DFT results

r2SCAN+rVV10 gives a Ga atom (in a molecule with no bond to the surface; bonded to 3 C) of intact adsorbed GaEt3 on amorphous SiO2 with 4.1 OH per nm² (coverage 0.69 per nm²) (remark: one small patch, and a learned potential made the glass; the surface is metastable, as it has a lower form) a shortest bond length Ga-C of 1.97 Å, a longest bond length Ga-C of 2.00 Å and a height above the adsorbate-free surface's top heavy atom of 0.6 Å.